Simulation summary

When the complex formed by a niobium-on-tin substitution and a zinc-on-tin substitution in rutile tin dioxide (charge +1, spin 1, about C1 symmetry, nucleus: O with 2 Sn at 2.15 to 2.17 Å and 1 Zn at 2.32 Å, with the most spin) is calculated with PBEsol on HSE06 geometries (remark: not a gapped ground state in this method), the isotropic ¹⁷O hyperfine coupling a is -10.9 MHz, the axial ¹⁷O hyperfine coupling b (A∥ = a + 2b) is -42.2 MHz, the quadrupole coupling eQVzz/h of ¹⁷O is -6.15 MHz and the net spin on the atom (in its Voronoi cell) is 0.603 electrons. When a potassium-on-aluminum substitution in Al$_{4}$Sb$_{3}$As in P$\bar{4}$3m, no. 215 (ordered alloy, elemental reference states for all atomic chemical potentials) is calculated with rev-vdW-DF2 with HSE06 band edges (remark: not converged with the cell's size; not checked against measurements), the formation energy with Fermi level in mid gap is 2.33 eV and the most stable charge with Fermi level in mid gap is -1 e. We ran LAK on r2SCAN geometries on an O atom (bonded to 1 In, 1 Ga and 1 Zn; 3.20 Å from the defect) at an O vacancy (charge +2; the missing O was bonded to 2 Ga and 1 Zn; nearest metals Zn at 2.0 Å, Ga at 2.3 Å, Ga at 2.6 Å, In at 3.0 Å and Ga at 3.7 Å) in amorphous phase of In-Ga-Zn-O with 1:4:1 cation stoichiometry (remark: such values missed their lab check; a learned potential made the glass; includes a lasting rearrangement of the glass) and found that its quadrupole coupling C_Q of ¹⁷O is 5.15 MHz. When an O atom (neighbours In at 2.06 Å (which has 4 O), In at 2.16 Å (5 O), Zn at 2.16 Å (4 O), In at 2.34 Å (6 O); 2.42 Å from the defect) at an O vacancy (charge +2; the missing O was bonded to 2 In and 2 Zn; nearest metals Zn at 1.9 Å, Zn at 2.3 Å, In at 2.3 Å, In at 3.0 Å and Zn at 3.3 Å) in low-density non-crystalline InGaZnO$_{4}$ (mass density 4.75 g/cm³) (broadened by 1 eV, energy scale aligned to the experimental peak of ZnO) is calculated with r2SCAN with a full core hole (remark: not checked against measurements; a learned potential made the glass; the structure isn't a minimum in HSE06; includes a lasting rearrangement of the glass), the peak cross-section of the O K-edge absorption (1st of 2 peaks) is 1.01 Mb and the peak cross-section of the O K-edge absorption (2nd of 2 peaks) is 0.69 Mb. We ran rev-vdW-DF2 on an ordered monolayer of the phosphonic acid C10H6F17O3P (R-PO(OH)2 → RPO3H* + H*, R = 1H,1H,2H,2H-perfluorodecyl, H* on a surface anion) on bare tetragonal SrTiO3(001), SrO-ended (2.2 molecules per nm², 2 per cell) (remark: this kind of calculation missed its lab check; such changes were mostly too negative; protons moved, so the layer isn't quite the equation's product; includes a rearrangement of the surface) and found that its change in work function on coating (the step in the vacuum level, with no band bending) is 2.39 eV. When randomly placed Zr atoms on Si sites in nickel monosilicide (NiSi) in Pnma, no. 62 (c = 3.1/100 per lattice site, or 6% relative to Si sites only) is calculated with DFT-PBEsol (remark: many defects may have changed form on relaxing), the density is 6.24 g/cm³ and the volume change from the perfect crystal with as many sites (uncertain by 0.5 points or more) is 2.1 %. We ran DFT-PBEsol on polar orthorhombic (Pca21) Hf0.5Zr0.5O2 with Ca on 3.12% of the cation sites and Ta on 6.25% of the cation sites (stress-free, one quasi-random Zr15Hf14Ta2CaO64 cell, single domain, axis 1 the long one and 3 along the polarization as counted from fluorite) (remark: not checked against measurements) and found that its piezoelectric constant e33 is -1.38 C/m², its piezoelectric constant e31 is -1.60 C/m², its piezoelectric constant e32 is -1.56 C/m², its piezoelectric constant e15 is -0.22 C/m² and its piezoelectric constant e24 is 0.77 C/m². We ran DFT (LDA) on polar orthorhombic (Pca21) HfO2 with Ca on 3.12% of the cation sites and Mo on 3.12% of the cation sites (stress-free, one quasi-random Hf30CaMoO64 cell, uniform polarization reversal through the tetragonal structure) (remark: the same calculation in r2SCAN+rVV10 missed its lab check; real films switch at far lower fields) and found that its intrinsic coercive field from the path's steepest slope (forward) is 15.5 MV/cm and its intrinsic coercive field from the path's steepest slope (backward) is 14.2 MV/cm. When a fluorine-on-arsenic substitution in zinc-blende gallium arsenide in F$\bar{4}$3m, no. 216 (charge 0, C2v symmetry, atom: the defect's F, with 2 Ga as neighbours) is calculated with DFT-r2SCAN, the bond angle Ga-F-Ga is 153 degrees. When an O atom (bonded to 3 Al at 1.77 to 1.82 Å; 1.4 Å into the amorphous Al2O3 from the interface) in a stack of amorphous Al2O3 on amorphous InGaZnO4 is calculated with r2SCAN ΔSCF on HSE06 geometries (remark: atoms' shifts narrowly missed their lab check; one small model of the interface), the core-level O 1s binding-energy shift (relative to the mean line inside the amorphous Al2O3) is 0.76 eV. We ran r2SCAN+rVV10 on wurtzite ZnO with Al on 4.17% of the cation sites and compensating vacancies on 2.08% of the cation sites (stress-free, one quasi-random Zn45Al2O48 cell, lowest unconstrained path found for polarization reversal in 48 formula units) (remark: not checked against measurements) and found that its switching barrier is 52.6 meV per formula unit. We ran r2SCAN on HSE06 geometries on substitutional scandium in cubic diamond (carbon) (charge 0, spin 1/2, about Cs symmetry, nucleus: C with 4 C at 1.52 to 1.55 Å, 2.23 Å from the atom with the most spin, mean of 2 alike) (remark: in a test radical the isotropic part was over 25% off the all-electron value) and found that its isotropic ¹³C hyperfine coupling a is 31.1 MHz and its axial ¹³C hyperfine coupling b (A∥ = a + 2b) is 3.85 MHz. We ran PBEsol on HSE06 geometries on the complex formed by a phosphorus-on-silicon substitution and a silicon vacancy defect in zircon-type hafnium silicate (charge 0, spin 1/2, about C1 symmetry, nucleus: Hf with 8 O at 1.96 to 2.41 Å, 3.18 Å from the atom with the most spin) (remark: the isotropic part lacks core polarization) and found that its isotropic ¹⁷⁷Hf hyperfine coupling a is -5.55 MHz and its axial ¹⁷⁷Hf hyperfine coupling b (A∥ = a + 2b) is -0.23 MHz. We ran RPBE on r2SCAN geometries on palladium in place of an titanium atom in amorphous Ti$_{42}$Si$_{8}$N$_{50}$ (average over sites) (remark: not checked against measurements; a learned potential made the glass; other atoms move most in some hops; some hops differ from the host atom's; only 2 sites gave a value; sites were chosen for an easy hop of the host's atom) and found that its activation energy of the vacancy hop relative to Ti's own (barrier difference less binding) is 0.03 eV. We ran LAK on r2SCAN geometries on an O atom (neighbours Zn at 1.94 Å (which has 4 O), Zn at 2.08 Å (4 O), Zn at 2.09 Å (4 O), In at 2.18 Å (5 O); 2.6 Å from the defect) at interstitial H (charge -1; as H on metal; nearest metals Zn at 1.7 Å, Zn at 1.8 Å, Zn at 2.8 Å, Zn at 3.1 Å and In at 3.5 Å) in amorphous indium-zinc oxide (1:1 In:Zn) (remark: such values missed their lab check; a learned potential made the glass; usually not the lowest form at this charge) and found that its quadrupole coupling C_Q of ¹⁷O is 2.82 MHz and its field-gradient asymmetry η is 0.89. When the reaction Ge-Se + HCl → Ge-Cl + H-Se of one molecule with one Ge-Se bond in GeSe glass (post-reaction structure for one scissile bond (2.55 Å, chosen for a low TS), attacked Ge center bound to 2 Se, leaving-group Se to 2 Ge at 107° to the scissile bond) is calculated with r2SCAN+rVV10 (remark: a learned potential made the glass; the attacked bond doesn't fully break), the distance from the attacked Ge to the leaving Se is 2.76 Å, the distance from the attacked Ge to the molecule's Cl is 2.32 Å, the distance from the molecule's Cl to the transferred H is 2.87 Å and the distance from the leaving Se to the transferred H is 1.48 Å. We ran harmonic transition-state theory on RPBE//rev-vdW-DF2 on the bond-breaking step that turns adsorbed SiClF$_{3}$ into adsorbed SiF$_{3}$ plus chlorine adatom on Co/Si-terminated CoSi$_{2}$(110) and found that its log10 of the backward rate constant in s⁻¹ (300 °C, per site at unit coverages) is 1.1 and its log10 of the reaction probability per collision from the gas (300 °C) is -12.8. We ran TASK on N_O near the a-Al$_{2}$O$_{3}$/a-InGaZn$_{4}$O$_{7}$ interface (distance to interface 1 = 5.2 Å, in a-Al$_{2}$O$_{3}$, Al coordination number 3) (remark: one site in one model; the same calculation in HSE06 missed its lab check) and found that its effective correlation energy U (charge 0) is 0.25 eV. We ran HSE06 on r2SCAN geometries on an O atom (bonded to 2 In and 1 Ga; 3.18 Å from the defect) at an O vacancy (charge 0; the missing O was bonded to 2 In and 2 Ga; nearest metals In at 2.0 Å, Ga at 2.0 Å, Ga at 2.4 Å, In at 2.9 Å and In at 3.4 Å) in amorphous indium-gallium oxide (1:1 In:Ga) (remark: such values missed their lab check; a learned potential made the glass) and found that its quadrupole coupling C_Q of ¹⁷O is 5.72 MHz. When a Si atom (bonded to 4 O at 1.59 to 1.83 Å; 2.3 Å from the defect's centre; 2.2 Å into the amorphous SiO2 from the interface) at an O vacancy (charge +2; 3.1 Å into the amorphous SiO2 from the interface) in a stack of amorphous Al$_{2}$O$_{3}$ on an amorphous SiO$_{2}$ substrate is calculated with r2SCAN ΔSCF on HSE06 geometries (remark: atoms' shifts narrowly missed their lab check; one small model of the interface; atoms move off their sites; the frozen core made Si's shifts 12% too large in test molecules; not converged with the cell's size), the core-level Si 2p binding-energy shift (relative to the same atom without the defect) is 1.79 eV. We ran DFT-r2SCAN on the complex formed by a carbon antisite on the silicon site and a silicon vacancy defect in zinc-blende silicon carbide (3C polytype, charge -1, Cs symmetry, local vibrational mode: the 3rd highest of 3, mostly of atoms other than the defect's C, in a phonon gap) (remark: its lab check passed, but had no case like this) and found that its isotope shift of the harmonic wavenumber (¹³C in place of ¹²C at the defect's C) is -1.7 cm-1. When γ-polytype InSe (R3m) where Ge occupies 3.12% of the In sites, dopant density 5.3 × 10²⁰ cm⁻³ (bulk layered host, neutral dopants in periodic supercell geometry at the site neighboring 3 Se and 1 In (top half of the layer in z), lattice held at undoped r2SCAN+rVV10 values, site sym. 3m, w/o SOC) is calculated with TASK on r2SCAN+rVV10 geometries (remark: not checked against measurements; another form is close in energy, and other methods may prefer it; one dopant per cell can't show mixed charge states), the number of free carriers per dopant in the host's bands is 0.00. When the recoil ejection of Ge from the surface of clean (110) face of rutile GeO$_{2}$ (Ge bonded to 5 O atoms of the slab and 1.48 Å lower than the highest atom, initial velocity along the outward normal, 1.07 nm² supercell, T = 0 K) is calculated with r2SCAN molecular dynamics (remark: not checked against measurements; from the kinematics of one elastic head-on hit from behind, so not a sputtering threshold), the minimum He ion energy to give the threshold recoil is 77.9 eV, the minimum Ne ion energy to give the threshold recoil is 22.7 eV, the minimum Ar ion energy to give the threshold recoil is 16.8 eV, the minimum Kr ion energy to give the threshold recoil is 15.5 eV, the minimum Xe ion energy to give the threshold recoil is 16.8 eV and the minimum electron energy to give the threshold recoil is 374 keV. When a C dangling bond (backed by three C) near the interface of SiO2 on diamond(111) (0.9 Å into the diamond from interface 1, Fermi level at the VBM of diamond, against H2 molecules) is calculated with DFT-r2SCAN (remark: one site in one model; not checked against measurements), the formation energy from the H-passivated site (charge +1) is 2.54 eV, the formation energy from the H-passivated site (charge 0) is 2.14 eV and the formation energy from the H-passivated site (charge -1) is 4.79 eV. We ran r2SCAN+rVV10//rev-vdW-DF2 on decomposition of SiH$_{4}$* to SiH$_{3}$* + H* on Ru/Si-terminated RuSi(110) in the CsCl structure type, preloaded with 8.2 Cl/nm² (slab area 0.97 × 10⁻¹⁴ cm² per cell) (remark: not checked against measurements; the surface itself rearranges; the layer rearranges into a lower form than its reference; the layer has a lower arrangement that the search missed; the search may have missed a lower arrangement of the layer) and found that its reaction energy (each species adsorbed separately) is -0.12 eV. We ran r2SCAN+rVV10 on Y/Pd(111) (single adatom) (remark: this method missed its lab check on barriers; the slab's magnetism may be an artefact) and found that its hopping diffusion barrier in the easiest direction is 0.105 eV. When polar orthorhombic (Pca21) Hf0.5Zr0.5O2 with Eu on 12.5% of the cation sites and compensating vacancies on 3.12% of the O sites (stress-free, one quasi-random Hf14Zr14Eu4O62 cell, uniform polarization reversal with oxygen crossing the cation planes, through Pbcm) is calculated with DFT-r2SCAN (remark: not checked against measurements), the switching barrier is 170.9 meV per formula unit, the energy of the reversed state relative to the start, with the dopants left in place is 27.5 meV per formula unit and the spontaneous polarization (half the charge switched along c) is 70.0 μC/cm². When solid B3N9Cl6 (SMILES N#[N+]N1[B-](Cl)(Cl)N([N+]#N)[B-](Cl)(Cl)N([N+]#N)[B-]1(Cl)Cl) (molecular solid crystallizing in P21/c, primitive cell containing 4 formula units) is calculated with r2SCAN-D4//rev-vdW-DF2 (remark: the same calculation in rev-vdW-DF2 missed its lab check on differences between like compounds), the static sublimation energy (no vibrations) is 90.4 kJ/mol, the sublimation enthalpy at 298 K is 85.5 kJ/mol and the D4 dispersion part of the static sublimation energy is 58.7 kJ/mol. When the etch reaction ScF3(s) + 2 CF3COOH(g) → ScF(CF3COO)2(g) + 2 HF(g) of ScF$_{3}$(s) in Pm-3m is calculated with HSE06-D3(BJ)//r2SCAN+rVV10 (remark: only r2SCAN+rVV10 has a lab check's verdict), the overall reaction energy per atom removed is 3.24 eV. When the Cl adatom on Si-terminated tetragonal WSi$_{2}$(112) at an initial O coverage of 14.5 nm⁻² (slab area 1.24 × 10⁻¹⁴ cm² per cell) is calculated with rev-vdW-DF2 (remark: this method missed its lab check on clean surfaces; the surface itself rearranges; the layer rearranges into a higher form than its reference, and a lower one may exist; the layer has a lower arrangement that the search missed; may include a further rebuilding of the surface), the adsorption energy (negative if bound) is -3.92 eV and the change in adsorption energy from the clean surface (positive if weaker) is -0.10 eV. We ran r2SCAN+rVV10 on a cluster of 5 Sb atoms on the bare InP(110) surface (lowest-energy geometry found, no chemical reaction with the support) (remark: this method missed its lab check; the flat form isn't level) and found that its binding energy per atom against isolated adatoms (positive if bound) is 0.75 eV, its energy to detach one atom as an isolated adatom is 0.55 eV, its binding energy per atom against free atoms (positive if bound) is 2.77 eV and its energy to split into adsorbed clusters of 3 and 2 atoms is 1.40 eV. When the complex formed by an aluminum-on-hafnium substitution and a silicon-on-hafnium substitution in ferroelectric orthorhombic hafnium oxide (charge 0, spin 1/2, about C1 symmetry, nucleus: O with 1 Si at 1.66 Å and 2 Hf at 2.19 to 2.34 Å, 2.57 Å from the atom with the most spin) is calculated with PBEsol on HSE06 geometries (remark: a lower, rearranged state exists; the electron may be partly the host's own), the isotropic ¹⁷O hyperfine coupling a is -12.9 MHz, the axial ¹⁷O hyperfine coupling b (A∥ = a + 2b) is -14.7 MHz, the quadrupole coupling eQVzz/h of ¹⁷O is -3.79 MHz and the net spin on the atom (in its Voronoi cell) is 0.091 electrons.